Simulation summary

Q: What does transition-state theory on r²SCAN+rVV10 give for benzoic acid adsorbed on clean Cu(111) surface (surface cell area 0.88 nm², p = 10 Pa)?
A: The log₁₀ of the equilibrium fractional surface coverage of the undissociated molecule at 250 °C, reactions excluded is -3.9.

Q: What does transition-state theory on optB88-vdW//r²SCAN+rVV10 give for the reaction N-H* + Ru(tmm)(CO)3 → N-Ru(CO)3(tmm·H)* (Ru(tmm)(CO)3 = tricarbonyl(trimethylenemethane)ruthenium) at a full inhibitor layer of HCOOH (bound by HCOOH + NH2* → CHO2* + NH3; 4.3 per nm²), less one molecule per cell, on a-Si<sub>3</sub>N<sub>4</sub> with 4.3 NH<sub>2</sub>/nm² and 4.3 NH/nm² (surface cell area 1.16 nm², p = 10 Pa) (remark: not checked against measurements; from a constrained structure, not a true saddle; its edge-sharing tetrahedra may be unusually reactive; one patch of a glass that a learned potential made; the product can fall back, so it assumes a further step that takes 1 s; the slab has a lower form; the true top may be higher; with estimated vibrations)?
A: The log10 of the net rate per site in s⁻¹ at 150 °C, ignoring competing reactions is -10.7, the log10 of the net rate per site in s⁻¹ at 250 °C, ignoring competing reactions is -11.3 and the log10 of the net rate per site in s⁻¹ at 350 °C, ignoring competing reactions is -11.6.

Q: What does r²SCAN+rVV10 give for polar orthorhombic ZrO<sub>2</sub> (space group 29) with cation-site Mg at 6.25% and compensating O vacancies on 3.12% of the O sublattice (stress-free, one Zr<sub>30</sub>Mg<sub>2</sub>O<sub>62</sub> SQS, homogeneous ferroelectric reversal, oxygen shifting across the cation planes via the Pbcm phase)?
A: The volume per cation site at the transition state is 33.21 Å3 and the calculated electronic band gap (at the transition state) is 3.82 eV.

Q: What does rev-vdW-DF2//r²SCAN+rVV10 give for the reaction N-AlMe2* + H → N-AlMe(CH2)* + H2 (hydrogen abstraction by a radical; following N-H* + AlMe3 → N-AlMe2* + CH4; the grafted Al is bonded to one N and one NH2 of the surface) on AlN(10-10), with one NH2 on each top Al and one H on each top N (0.93 nm² cell) (remark: not checked against measurements)?
A: The reaction barrier with respect to the adsorbed initial state is 0.04 eV, the relative energy of the TS (separated reactants = 0) is -0.03 eV, the reverse activation energy relative to the adsorbed products is 0.40 eV and the largest energy rise from any state to any later state along the reaction coordinate, including product desorption is 0.04 eV.

Q: What does r²SCAN ΔSCF on r²SCAN+rVV10 geometries give for a Mo atom (bonded to 6 F, and to O of the surface) of intact adsorbed MoF6 on OH-terminated amorphous Al<sub>2</sub>O<sub>3</sub> (7.2 OH nm⁻²) (coverage = 0.90/nm2) (remark: its lab check passed, but had no case like this; one small patch, and a learned potential made the glass; the surface is metastable, as it has a lower form; includes a rearrangement of the slab; its calibration, in a metal, may not carry over; at best metastable, as a reacted form is lower; a bond of the surface opens; less sure, as electrons probably drifted into a level that the hole pulls down; functionals disagree widely; less sure for a transition metal in a compound)?
A: The E<sub>B</sub>(Mo 3d5/2) (adsorbate-free surface E<sub>vac</sub> = 0, calibrated to one experimental line) is 239.86 eV.

Q: What does r²SCAN+rVV10 give for wurtzite GaN with Zn on 8.33% of the cation sites and Zr on 8.33% of the cation sites ((0001) film at -2% biaxial strain, one quasi-random Ga40Zn4Zr4N48 cell)?
A: The average effective coordination number of Ga is 4.0, the average bond distance of Ga to its bonded neighbors is 1.930 Å, the average effective coordination number of Zn is 4.0, the average bond distance of Zn to its bonded neighbors is 2.010 Å, the average effective coordination number of Zr is 4.0 and the average bond distance of Zr to its bonded neighbors is 2.044 Å.

Task: estimate the PBE0-D3(BJ)//ωB97X-D3(BJ) result for the gas-phase dissociative electron attachment e⁻ + AlMe2(CH2Ph) → AlMe(CH2Ph)⁻ + CH3 (remark: not checked against measurements).
Answer: thermodynamic energy threshold E<sub>thr</sub> at 0 K 2.27 eV

Q: What does HSE06 hybrid DFT give for Mg/Ta co-substituted wurtzite GaN with cation-site fractions of 4.17% Mg and 2.08% Ta (fully relaxed, single Ga<sub>45</sub>Mg<sub>2</sub>TaN<sub>48</sub> SQS) (remark: the same calculation in r2SCAN+rVV10 missed its lab check)?
A: The basal-plane high-frequency permittivity ε<sub>∞</sub>,11, 3 ∥ c is 5.12 and the out-of-plane optical dielectric constant (parallel to c) is 5.27.

Task: estimate the CCSD(T)//ωB97X-D3(BJ) result for dissociative electron ionisation of an isolated NHBr molecule into NH⁺, atomic bromine and 2 outgoing electrons (remark: not checked against measurements; a ground state's spin is unsure; spin-contaminated).
Answer: thermodynamic energy threshold E<sub>thr</sub> at 0 K 15.58 eV

Q: What does HSE06 at r²SCAN's lattice give for the (N<sub>O</sub> + Ge<sub>In</sub>) complex in bixbyite In<sub>2</sub>O<sub>3</sub> [Ia-3] (charge 0, C1 symmetry, local vibrational mode: the only one) (remark: its lab check passed, but had no case like this)?
A: The harmonic wavenumber is 713 cm-1.

Q: What does ωB97M-V//r²SCAN+rVV10 give for the reaction O-H* + HfCp(NMe2)3 → O-Hf(C5H5)(NMe2)2* + HNMe2 (HfCp(NMe2)3 = (cyclopentadienyl)tris(dimethylamido)hafnium) at a full inhibitor layer of 2,2,6,6-tetramethyl-3,5-heptanedione (enol) (bound by Hthd + OH* → C11H19O2* + H2O; 1.4 per nm²) on amorphous SiO<sub>2</sub> surface with an OH density of 4.1 nm⁻² (1.45 nm² supercell) (remark: not checked against measurements; one patch of a glass that a learned potential made; the reference layer relaxed to a lower form; the slab has a lower form)?
A: The E<sub>TS</sub> − E(separated reactants) is 0.08 eV, the reaction barrier from the adsorbed state is 1.15 eV, the TS energy on the inhibited surface relative to that on the uninhibited surface, each at its best site is 1.79 eV, the reaction energy with the products still adsorbed, referenced to the separated reactants is -0.35 eV and the overall energy change of reaction from isolated reactants to isolated products is -0.57 eV.

Q: What does RPBE + harmonic transition-state theory on rescaled rev-vdW-DF2 geometries and vibrations give for inward hopping of S at the Al (111) facet (2.0 S/nm², most stable surface site → most stable subsurface site within the top 2.15 Å) (remark: not checked against measurements)?
A: The log₁₀[k(200 °C)/s⁻¹] is -13.3, the log₁₀[k(300 °C)/s⁻¹] is -8.7 and the log₁₀[k(400 °C)/s⁻¹] is -5.5.

Q: What does RPBE on rescaled r²SCAN geometries give for a free-standing (110) slab, 1.09 nm thick, of cubic Ir [Fm-3m] (slab of 8 atomic layers, ordered F adlayer (9.5 atoms/nm²) on the top surface) (remark: not checked against measurements)?
A: The fluorine adsorption energy ΔE<sub>ads</sub> per adatom (referenced to ½ F<sub>2</sub>, negative if favorable, without zero-point correction) is -2.60 eV.

Task: estimate the r²SCAN ΔSCF result for an O atom (bonded to 1 Ti at 1.96 Å and 2 Hf at 2.14 to 2.17 Å; 2.8 Å from the defect's centre; 1.9 Å into the monoclinic HfO2(010) from the electrode's outer plane) at an N vacancy (in the electrode's outer plane) in a stack of O-enriched TiN(001)/monoclinic HfO<sub>2</sub>(010)/TiN(001) heterostructure (O excess of 7.5 nm⁻²) (remark: atoms' shifts narrowly missed their lab check; one small model of the interface; includes a wider rearrangement of the stack; atoms move off their sites; the oxide's binding energies are probably too high).
Answer: O 1s BE (vs. E<sub>F</sub>, calibrated to one measured line) 530.62 eV

Task: estimate the transition-state theory on r²SCAN+rVV10 result for MoO2Cl2 adsorbed on a full inhibitor layer of ethanol (bound by EtOH → C2H5O* + ½ H2; 5.7 per nm²) on bare Ru(0001) (1.57 nm² cell) (remark: not checked against measurements; the adsorbed precursor is ionized, so this holds only at about one per cell; with estimated vibrations).
Answer: Arrhenius activation energy of molecular desorption at 400 °C 0.57 eV, log10 of the frequency factor for molecular desorption in s⁻¹ at 400 °C 16.4, base-10 logarithm of the rate constant for desorption of the intact molecule in s⁻¹ at 250 °C 10.9, base-10 logarithm of the rate constant for desorption of the intact molecule in s⁻¹ at 400 °C 12.1 and base-10 logarithm of the rate constant for desorption of the intact molecule in s⁻¹ at 550 °C 12.9

Task: estimate the scalar-relativistic r²SCAN result for a two-atom system of uncharged Be and Na in free space (lowest-energy state found, ratio of the interatomic potential to the unscreened nuclear repulsion) (remark: not checked against measurements).
Answer: V(r)/[Z₁Z₂e²/(4πε₀r)] at a separation of 1.2 Å 0.0162, V(r)/[Z₁Z₂e²/(4πε₀r)] at a separation of 1.3 Å 0.0137, V(r)/[Z₁Z₂e²/(4πε₀r)] at a separation of 1.4 Å 0.0116, V(r)/[Z₁Z₂e²/(4πε₀r)] at a separation of 1.5 Å 0.00978, V(r)/[Z₁Z₂e²/(4πε₀r)] at a separation of 1.6 Å 0.00813 and V(r)/[Z₁Z₂e²/(4πε₀r)] at a separation of 1.8 Å 0.00533

Q: What does r²SCAN+rVV10 give for a polar o-phase (Pca21) HfO<sub>2</sub> (001) film with 6 layers of metal ions and vacuum on both sides (polar c axis, 2 F⁻ adsorbed on the positive surface and 2 O replaced by F on the negative surface per 26 Å² cell, faces labeled by the as-cut polarization) (remark: not checked against measurements; the film left that phase as it relaxed, and what it became depends on the search; rough, as the bare film leaves this phase)?
A: The formation energy per surface charge pair from the bare film and HF, with H<sub>2</sub>O as byproduct (negative values are favorable) is -3.057 eV.

Task: estimate the r²SCAN+rVV10 on r²SCAN geometries result for an extra Ru atom in hydrogenated amorphous silicon carbide (SiC:H) with 42% H (charge 0, mean over cells) (remark: not checked against measurements; the glass is a bond-switching model).
Answer: migration energy barrier to a distance of 10 Å, referenced to the lowest site 3.85 eV

Task: estimate the HSE06 hybrid DFT result for Cu<sub>Ge</sub> in tetragonal ordered Ge<sub>0.25</sub>Si<sub>0.75</sub> [P-4m2] (chemically ordered alloy).
Answer: nearest-neighbor Cu-Si distance (charge state 0) 2.31 Å, distance of the Cu atom from the lattice site, charge 0 0.01 Å, nearest-neighbor Cu-Si distance (charge state -1) 2.27 Å, distance of the Cu atom from the lattice site, charge -1 0.08 Å, nearest-neighbor Cu-Si distance (charge state -2) 2.26 Å and distance of the Cu atom from the lattice site, charge -2 0.04 Å

Task: estimate the scalar-relativistic r²SCAN result for a two-atom system of uncharged B and Ta in free space (lowest electronic state identified).
Answer: highest occupied molecular orbital energy at a separation of 1 Å -3.89 eV, highest occupied molecular orbital energy at a separation of 1.1 Å -3.92 eV, highest occupied molecular orbital energy at a separation of 1.2 Å -3.71 eV, highest occupied molecular orbital energy at a separation of 1.3 Å -3.62 eV, highest occupied molecular orbital energy at a separation of 1.4 Å -3.58 eV and highest occupied molecular orbital energy at a separation of 1.5 Å -4.59 eV

Q: What does PBEsol ΔSCF on r²SCAN+rVV10 geometries give for a C atom (in CH3Al; bonded to 3 H and Al) of reacted AlHMe2 (split into CH4Al (on Ni and Si) and CH3 (on Si)) on pristine NiSi(010) in the Pnma setting with b as the smallest lattice parameter (coverage = 0.89/nm2) (remark: not checked against measurements; the thin slab distorts; the surface is metastable, as it has a lower form; other products may be lower)?
A: The core-level C 1s binding-energy shift (relative to C bonded to 3 H and Al in gaseous AlHMe2, after adding the adsorbate-free surface's work function) is -1.97 eV.

Task: estimate the transition-state theory on r²SCAN+rVV10 result for (dimethylamino)trimethylsilane adsorbed on amorphous TiO<sub>2</sub> surface with an OH density of 4.1 nm⁻² (1.46 nm² supercell) (remark: not checked against measurements; one patch of a glass that a learned potential made).
Answer: Arrhenius activation energy of molecular desorption at 250 °C 1.08 eV, log10 of the frequency factor for molecular desorption in s⁻¹ at 250 °C 19.1, base-10 logarithm of the rate constant for desorption of the intact molecule in s⁻¹ at 150 °C 6.2, base-10 logarithm of the rate constant for desorption of the intact molecule in s⁻¹ at 250 °C 8.7, base-10 logarithm of the rate constant for desorption of the intact molecule in s⁻¹ at 350 °C 10.4 and base-10 logarithm of the rate constant for desorption of the intact molecule in s⁻¹ at 450 °C 11.5

Task: estimate the RPBE result for a regular Si-O bond near the interface of nitrided SiO2 on Si(001) (0.9 Å into the amorphous SiO2 from interface 1, total charge 0, reaction: among the atoms of Si-O + H2, a step that breaks H-H and forms Si-H and O-H) (remark: one path at one site in one model; a more direct path may be much lower; a higher saddle may be missing; not checked against measurements).
Answer: E<sub>a</sub>,fwd 2.91 eV and E<sub>a</sub>,rev 0.52 eV

Task: estimate the LAK result for Li2PdIn [F-43m] (r2SCAN structure).
Answer: average Fermi velocity 10.2 ×10⁵ m/s

Task: estimate the B2GP-PLYP-D3(BJ)//ωB97X-D3(BJ) result for gaseous ZrCp (name: (cyclopentadienyl)zirconium) (remark: not checked against measurements; a ground state's spin is unsure).
Answer: VIE 5.32 eV, IE_ad 5.32 eV, vertical EA 0.64 eV and AEA 0.67 eV

Q: What does RPBE give for a 5-atom Sb cluster on Mo(110) (lowest form found, unreacted with the surface) (remark: the same calculation in r2SCAN+rVV10 missed its lab check; a much lower form may have been missed; a larger cell may hold a lower, longer shape)?
A: The island binding energy per atom with respect to well-separated adatoms (> 0 if bound) is -0.20 eV, the ΔE for detaching one adatom to infinite separation on the surface is -0.08 eV, the mean adsorption energy per atom relative to free atoms (positive = exothermic) is 3.93 eV and the ΔE of fission into supported clusters of size 3 and 2 is -0.32 eV.

Task: estimate the optB88-vdW//r²SCAN+rVV10 result for chlorotrimethylsilane adsorbed on bare TiN(100) (1.16 nm² cell) (remark: not checked against measurements; its electronic state is in doubt).
Answer: molecular adsorption energy, E(surface + molecule) − E(surface) − E(molecule) -0.71 eV

Q: What does r²SCAN with half a core hole give for an O atom (neighbours Zn at 1.92 Å (which has 4 O), Zn at 1.95 Å (4 O), In at 2.15 Å (6 O); 2.3 Å from the defect) at an O vacancy (charge +2; the missing O was bonded to 2 In, 1 Ga and 1 Zn; nearest metals In at 1.9 Å, Zn at 2.0 Å, Ga at 2.4 Å, In at 2.6 Å and Zn at 3.2 Å) in amorphous InGaZnO_x (In/Ga/Zn molar ratio 1/1/4) (1 eV smearing, energy calibration from the experimental ZnO peak position) (remark: not checked against measurements; a learned potential made the glass)?
A: The σ<sub>peak</sub> (O K-edge absorption, 1st of 2 peaks) is 1.28 Mb and the oxygen K-edge photoabsorption cross section at peak 2 of 2 is 0.60 Mb.

Q: What does LAK on r²SCAN geometries give for an O atom (bonded to 1 In, 1 Ga and 1 Zn; to 1 In, 1 Ga and 2 Zn without the defect; 2.98 Å from the defect) at an O vacancy (charge +2; the missing O was bonded to 1 In and 3 Zn; nearest metals Zn at 2.2 Å, In at 2.2 Å, Zn at 2.4 Å, Zn at 2.5 Å and Zn at 3.3 Å) in InGaZnO<sub>4</sub> with an amorphous structure (remark: such values missed their lab check; a learned potential made the glass)?
A: The C_Q(¹⁷O) is 4.99 MHz.

Task: estimate the HSE06 on r²SCAN geometries result for an O atom (bonded to 3 In and 1 Zn; 3.82 Å from the defect) at an O vacancy holding two H (charge 0; as two H on metals; the missing O was bonded to 2 In and 2 Zn; nearest metals In at 2.1 Å, Zn at 2.2 Å, Zn at 2.3 Å, In at 2.3 Å and Zn at 3.3 Å) in indium zinc oxide (amorphous, 2 In per 1 Zn) (remark: such values missed their lab check; a learned potential made the glass).
Answer: C_Q(¹⁷O) 3.33 MHz

Task: estimate the r²SCAN with HSE06 band edges result for Li<sub>i</sub> in α-quartz GeO<sub>2</sub> [P3<sub>1</sub>21] (dopant-favourable growth limit, μ_Li − μ_Li(elemental) = -2.57 eV) (remark: a lower state may be missing; not checked against measurements).
Answer: ΔE<sub>f</sub>(q = +1) with the Fermi energy at the VBM -3.49 eV and ΔH<sub>f</sub> (E<sub>F</sub> = E<sub>VBM</sub> + E<sub>g</sub>/2) -0.75 eV

Task: estimate the B2GP-PLYP-D3(BJ)//ωB97X-D3(BJ) result for the gas-phase dissociative electron attachment e⁻ + SeHMe → SeH + CH3⁻ (remark: not checked against measurements).
Answer: thermodynamic energy threshold E<sub>thr</sub> at 0 K 2.62 eV